First-principles data

## K2Te3 in Pnma, (210) surface, ending in KTe over Te, from the bulk band edges
r²SCAN+rVV10 results
IP: 4.0 eV

## triclinic C22H24O16Pr2 in #2
r²SCAN+rVV10 results
monolayer thickness between outermost atomic centers: 12.35 angstrom
bulk interlayer spacing: 9.28 angstrom
minimum interatomic separation between neighbouring layers: 1.65 angstrom